DFT results

Q: What does HSE06 on r2SCAN geometries give for a Zn atom (bonded to 4 O; 3.62 Å from the defect) at interstitial H (charge +1; as a hydroxyl; nearest metals Ga at 2.4 Å, Ga at 2.5 Å, Zn at 2.8 Å, In at 3.4 Å and Zn at 3.5 Å) in a-InGaZnO (In:Ga:Zn = 1:3:6) (remark: such values missed their lab check; a learned potential made the glass)?
A: The ⁶⁷Zn quadrupole coupling constant (C_Q) is -19.1 MHz.

Task: estimate the LAK on r2SCAN geometries result for a Zn atom (bonded to 4 O; 2.92 Å from the defect) at interstitial H (charge +1; as a hydroxyl; nearest metals Zn at 2.3 Å, Zn at 2.3 Å, Zn at 2.6 Å, Zn at 2.6 Å and Zn at 2.7 Å) in amorphous indium-zinc oxide (1:5 In:Zn) (remark: such values missed their lab check; a learned potential made the glass).
Answer: ⁶⁷Zn quadrupole coupling constant (C_Q) 34.6 MHz

Q: What does LAK on r2SCAN geometries give for a Zn atom (bonded to 4 O at 1.85 to 2.10 Å) in amorphous gallium-zinc oxide (1:1 Ga:Zn) (defect-free, quenched sample 3) (remark: such values missed their lab check; a learned potential made the glass)?
A: The ⁶⁷Zn quadrupole coupling constant (C_Q) is 28.8 MHz.

Task: estimate the LAK on r2SCAN geometries result for a Zn atom (bonded to 4 O; 3.07 Å from the defect) at an O vacancy holding one H (charge -1; as H on metal; the missing O was bonded to 2 In and 1 Ga; nearest metals In at 1.6 Å, Ga at 2.4 Å, In at 2.4 Å, Ga at 2.8 Å and Zn at 3.1 Å) in amorphous In-Ga-Zn oxide (In:Ga:Zn = 2:3:1) (remark: such values missed their lab check; a learned potential made the glass; metals trap two of the electrons, and in HSE06 such forms are almost never as stable as charge +1).
Answer: ⁶⁷Zn quadrupole coupling constant (C_Q) 32.0 MHz